According to r²SCAN+rVV10, quasi-harmonic to first order, LiAlSe2 [I-42d] has a mean linear thermal expansion at 300 K by r2SCAN of 10.1 10⁻⁶/K, a mean Grüneisen parameter at 300 K by r2SCAN of 0.78, a thermal pressure coefficient at 300 K by r2SCAN of 1.24 MPa/K, a thermal expansion along a at 300 K by r2SCAN of 18.8 10⁻⁶/K, a thermal expansion along b at 300 K by r2SCAN of 18.8 10⁻⁶/K and a thermal expansion along c at 300 K by r2SCAN of -7.3 10⁻⁶/K.
According to r²SCAN, quasi-harmonic to first order, Lu2RuCu3Si4 [P-4m2] has a mean linear thermal expansion at 300 K by r2SCAN of 10.8 10⁻⁶/K, a mean linear thermal expansion from 300 to 1000 K by r2SCAN of 11.7 10⁻⁶/K, a mean Grüneisen parameter at 300 K by r2SCAN of 1.80 and a thermal pressure coefficient at 300 K by r2SCAN of 4.42 MPa/K.